FeSbO4 (Cmmm)
functional: r²SCAN
highest zone-centre vibration of the computed cell: 760.6 cm⁻¹
largest spin moment on one atom: 4.103 μB

Sc4HfTiIn6 (I4/mmm, no. 139)
functional: r²SCAN
remark: doubtful: the cells may be in different spin or electronic states, so their differences needn't come from the stated change
highest zone-centre vibration of the computed cell: 248.2 cm⁻¹
energy of mixing from Sc2HfIn3 and Sc2TiIn3 in the P4/mmm structure: -9.118 meV/atom

Fr2PdPtO4 (Amm2, no. 38)
functional: PET-MAD-S 1.6 (machine-learned potential)
highest zone-centre vibration of the computed cell: 611.6 cm⁻¹
energy of mixing from FrPtO2 and FrPdO2 in the Cmcm structure: -13.03 meV/atom

ZrTiPd2Si2 (P-4m2, no. 115)
functional: HSE
highest zone-centre vibration of the computed cell: 341.9 cm⁻¹

BeHg3Te4 (I-42m, no. 121)
functional: PET-OMat-S (machine-learned potential)
highest zone-centre vibration of the computed cell: 401.1 cm⁻¹

Mg3SOSe (Cc, no. 9)
functional: PBE0
highest zone-centre vibration of the computed cell: 522.9 cm⁻¹
energy of mixing from Mg3S2Se and Mg3O2Se in the Cc structure: 47.41 meV/atom

Ba2ZrSnO6 (Fm-3m, no. 225)
functional: GGA-PBEsol
highest zone-centre vibration of the computed cell: 770.4 cm⁻¹

CoGa2Se4 (I-42m, no. 121), -0.75% biaxial strain in the (001) plane
functional: r²SCAN
highest zone-centre vibration of the computed cell: 291.7 cm⁻¹
largest spin moment on one atom: 2.382 μB
energy relative to the unstrained cell: 0.700 meV/atom
mean in-plane stress, positive in tension: -0.635 GPa

Rb2AsPS4 (P1, no. 1)
functional: r²SCAN
highest zone-centre vibration of the computed cell: 549.4 cm⁻¹
energy of mixing from RbAsS2 and RbPS2 in the Cc structure: -1.996 meV/atom

RbH (P6_3/mmc, no. 194)
functional: r2SCAN+D4
highest zone-centre vibration of the computed cell: 800.3 cm⁻¹

NiGa2S4 (C2/m, no. 12), -3% uniaxial strain along [010]
functional: r2SCAN+rVV10
highest zone-centre vibration of the computed cell: 457.4 cm⁻¹
largest spin moment on one atom: 1.399 μB
energy relative to the unstrained cell: 7.065 meV/atom
uniaxial stress, positive in tension: -3.954 GPa

La3TlIn (Imm2, no. 44)
functional: PET-OMAD-S (machine-learned potential)
highest zone-centre vibration of the computed cell: 137.3 cm⁻¹
energy of mixing from La3In2 and La3Tl2 in the Immm structure: -0.700 meV/atom

Sr2CaSnO (P4/mmm)
functional: GGA-PBEsol
highest zone-centre vibration of the computed cell: 347.7 cm⁻¹

Ca2Cu4Se3S (Cm)
functional: HSE
highest zone-centre vibration of the computed cell: 255.4 cm⁻¹
energy of mixing from CaCu2S2 and CaCu2Se2 in the P-3m1 structure: 5.113 meV/atom

In3Al2P3Sb2 (Imm2, no. 44)
functional: GGA-PBEsol
highest zone-centre vibration of the computed cell: 402.8 cm⁻¹

PtZn5 (P2/m, no. 10)
functional: PET-OMAD-S (machine-learned potential)
highest zone-centre vibration of the computed cell: 220.6 cm⁻¹